Calculated properties

Formula & Case & Theory & Remark & Partial charge of the reacting Cu atom at the transition state from Bader analysis [e] & Partial charge of the reacting Si atom at the transition state from Bader analysis [e] & Partial charge of the reacting H atom at the transition state from Bader analysis [e] \\
\hline
clean copper (111) surface & reaction SiH2I2 → SiHI2* + H* at a full inhibitor layer of butanethiol (bound by BuSH → C4H9S* + ½ H2; 6.1 per nm²), 1.48 nm² cell & r²SCAN+rVV10 & an unconfirmed saddle; other bonds change too; the inhibitors move aside, over an unknown barrier & 0.23 & 1.91 & -0.44 \\